Formula & Symmetry & System & Method & Maximum first-shell bond length around silicon [Å] & out-of-plane strain ε$_⊥$ for the (001) orientation [%] \\
\hline
ordered Sn$_{0.25}$Si$_{0.75}$ & No. 42 & +0.5% biaxial strain in the (001) plane & r2SCAN meta-GGA & 2.630 & -0.373 \\